DFT results

Formula; Case; Theory; Remark; Result
non-crystalline In2O3; "O atom (bonded to 4 In; 3.73 Å from the defect) at interstitial H (charge -1; as a hydroxyl; nearest metals In at 2.6 Å, In at 2.7 Å, In at 2.7 Å, In at 3.2 Å and In at 3.2 Å)"; LAK on r2SCAN geometries; "such values missed their lab check; a learned potential made the glass; it may ionize in a larger cell; metals trap two of the electrons, and in HSE06 such forms are almost never as stable as charge +1; includes a lasting rearrangement of the glass"; oxygen-17 quadrupolar coupling C_Q 1.40 MHz
gaseous HfF; name: hafnium monofluoride; ωB97M-V without VV10//ωB97X-D3(BJ); not checked against measurements; mean static electronic polarisability 12.3 Å^3
bare Rh(111) surface; "Co atom (bonded to 5 C; one of 2 alike) of intact adsorbed dicobalt hexacarbonyl tert-butylacetylene, coverage = 1.01/nm2"; r2SCAN ΔSCF on r2SCAN+rVV10 geometries; "its lab check passed, but had no case like this; its calibration, in a metal, may not carry over; at best metastable, as a reacted form is lower; less sure for a transition metal in a compound"; Co 2p3/2 BE (vs. EF, one-point calibration to experiment) 779.52 eV
α-cristobalite SiO2 cut along the (101) plane and hydroxylated to 4.9 Q³ Si–OH groups per nm²; "etch step (*CH2)(*O)2SiF + HF(g) + H2O(g) → (*CH2)(*O)SiF2 + *OH + H2O(g) (HF breaking the Si-O back bond, with H2O as the proton's relay; CH2 in place of one of the site's O neighbours), A_cell = 1.63 nm²"; r2SCAN+rVV10; -; "product Si-F bond length (new bond) 1.61 angstrom; product O-H bond length (new bond) 0.97 angstrom"